Compound; Symmetry; System; Theory; Remark; Result
PtSSe; C2/m, #12; 2D sheet, number of layers: 3; rVV10; -; ionization potential (IP) 5.4 eV
Hf4MgN5; I4/m, #87; -; r²SCAN+D3(BJ)-ATM; -; electronic density of states near the Fermi level (within about 0.2 eV) 0.200 states/eV per atom
CdK2P2Rb2(11-20) slab; R-3m, #166; film 8.7 angstroms in thickness; DFT-HSE06; -; surface energy 0.3 J/m²
ilmenite-type zinc metasilicate; -; silicon-site germanium, 12.5% Ge-doped; DSH; -; "calculated largest energy gap near the Fermi level 7.263 eV; calculated E_gap (HOMO-LUMO) 7.263 eV"
Mo3Se3I; R-3; neutral Se-on-I antisite, 28-atom cell; DFT (LDA); -; electronic density of states near the Fermi level (within about 0.4 eV) 0.553 states/eV per atom
BaYNO; Pca21; (010) surface, 8.4 Å film; DFT-HSE06; -; ionization potential (IP) 2.6 eV
Ag2CuMg; Fm-3m, #225; -; EAM (force field); without LO-TO splitting; highest optical phonon frequency at Γ 295 cm-1
CdHg2Ti; P4/mmm, #123; neutral titanium antisite on the mercury site, pure-element reservoirs, 32-atom supercell; SevenNet-0 (machine-learned potential); -; energy of formation -0.1 eV
L21 AlCo2Ti; -; titanium-site zirconium, sublattice concentration 1/8; DFT-r2SCAN; -; "electronic density of states near the Fermi level (within about 0.4 eV) 0.356 states/eV per atom; spin polarization near E_F 81.72 %; total magnetization of the cell 8 Bohr magnetons; highest spin magnetic moment among all atomic sites 0.825 Bohr magnetons"
Hf3Zr3TiN8; R-3m; neutral C interstitial, 60-atom cell; DFT-r2SCAN; -; electronic density of states near the Fermi level (within about 0.4 eV) 0.197 states/eV per atom
AgCu8In3; P3m1, #156; neutral copper vacancy (site 2 of 4), pure-element reservoirs, 36-atom supercell; DFT-r2SCAN; -; energy of formation 0.6 eV
Mo3ReS9TeW; Cm, #8; -; r²SCAN+D3(BJ); -; "volumetric mass density 6.314 g/cm³; average nearest-neighbor distance ⟨d_NN⟩ 2.412 angstrom; lattice constant a 18.05 angstrom; length of lattice vector b 3.227 angstrom; unit cell dimension c 9.729 angstrom; β (conventional cell) 94.74 deg"
chalcopyrite magnesium silicon arsenide; -; magnesium-site vanadium, sublattice concentration 1/10; PBEsol+SOC; -; "total magnetization of the cell 3 Bohr magnetons; highest spin magnetic moment among all atomic sites 2.360 Bohr magnetons; maximum magnitude of the site-projected orbital moment 0.059 Bohr magnetons"
CuMgNiSc; F-43m, #216; -; HSEsol; -; calculated E_gap 0.0 eV
HgN2(010) slab; C2/m, #12; film 8.7 angstroms in thickness; DFT (LDA); -; conduction band minimum below the vacuum level 3.5 eV
PdV2; P4/nmm, #129; -; DFT-HSE06; -; mean atomic volume 14 Å3/atom
Al4Ca5; C2/m, #12; neutral calcium vacancy (7-fold site), 36-atom simulation cell; DFT-r2SCAN; -; electronic density of states near the Fermi level (within about 0.4 eV) 0.692 states/eV per atom
AgP2ScSe6; P-31c, #163; 2D sheet, number of layers: 4; HSE06+D3; doubtful: the cell may not be fully relaxed; calculated E_gap 2.6 eV
CaCs2Se2; Ibam, #72; -; DFT-PBEsol; -; mean atomic volume 40 Å3/atom
nevskite (bismuth monoselenide); P-3m1, #164; bismuth-site vanadium (site 1 of 3), sublattice concentration 1/18; HSE06+D3(BJ); doubtful: it includes the strain energy of another functional's geometry; substitution energy E_sub -1.3 eV
Ge3S4Si; Cm, #8; -; r²SCAN+D3(BJ)-ATM; doubtful: it includes the strain energy of another functional's geometry; mixing energy relative to SiS and GeS in the Cmc21 structure -0.157 meV per atom
AuBiSn2(11-20) slab; R3m, #160; film 8.5 angstroms in thickness; DFT-PBEsol; -; surface energy 0.5 J/m²
ditungsten nitride; P63/mmc, #194; neutral tungsten vacancy, W-rich limit, 24-atom supercell; PET-OMat-S (machine-learned potential); -; energy of formation 2.7 eV
Zr2Pd9Ge; P4/mmm; Nb substituting for Zr, 1 in 4; DFT-PBEsol; -; substitution energy E_sub 1.8 eV